Computed values

According to vdW-DF-cx, the neutral point defect As<sub>P</sub> (next to 4 Ga) in InGaPAs in No. 115 (32-atom supercell, referenced to the pure elements) (remark: doubtful: it includes the strain energy of another functional's geometry) has a formation energy of 0.06 eV.
According to HSE06, Cr<sub>3</sub>C<sub>2</sub>(0001) surface in No. 167 (d<sub>slab</sub> = 6.8 Å) has an electron affinity of 5.89 eV.
At the r2SCAN level, the neutral point defect V<sub>F</sub> (6-fold site) in LaF<sub>2</sub>I in No. 166 (32-atom supercell, referenced to the pure elements) (remark: doubtful: it includes the strain energy of another functional's geometry) shows a formation energy of 6.32 eV.
At the r2SCAN+D3(BJ) level, the (010) surface of BaO3 in Aea2 (3.6 Å film) shows an ionization energy of 4.68 eV.
According to LDA, the point defect Mo<sub>Te</sub> (4-fold site) in Ga<sub>2</sub>Te<sub>5</sub> in No. 87 (site fraction 1/20) has a net spin moment of the cell of 4.003 μB and a largest spin moment on one atom of 3.122 μB.
According to HSE06, Mn<sub>2</sub>Fe<sub>5</sub>Co(100) surface in No. 107 (d<sub>slab</sub> = 9.8 Å) (remark: doubtful: it includes the strain energy of another functional's geometry) has a surface energy of 1.71 J/m².
According to PBEsol, NbFeIr2 in P4/mmm has a density of states within about 0.4 eV of the Fermi level of 0.771 states/eV per atom, a spin polarisation near the Fermi level of -29.85 % and a largest spin moment on one atom of 1.214 μB.
At the AM05 level, CaCuO<sub>2</sub>(110) surface in No. 65 (d<sub>slab</sub> = 18.9 Å) shows a density of states within about 0.2 eV of the Fermi level of 0.476 states/eV per atom.
At the r2SCAN level, the point defect Y<sub>Zr</sub> in AgFeZr<sub>2</sub>F<sub>11</sub> in No. 12 (site fraction 1/4) shows a lattice constant a of 9.189 Å, a lattice constant b of 6.912 Å, a lattice constant c of 7.729 Å, a mean distance from the doped site to its 7 nearest neighbours of 2.223 Å and a change in volume per atom of -1.456 %.
At the rVV10+SOC level, NbVB(001) surface in No. 139 (d<sub>slab</sub> = 13.0 Å) shows a work function of 4.06 eV.
At the r2SCAN+SOC level, MgScZr<sub>2</sub>(110) surface in No. 99 (d<sub>slab</sub> = 11.1 Å) shows a density of states within about 0.2 eV of the Fermi level of 1.460 states/eV per atom.
According to HSE06, a (11-20) film of SrRh2Zn (about 11 Å thick (on the ordered crystal's own axes), with Ir for the outermost Rh) has a theoretical band gap of 0.00 eV.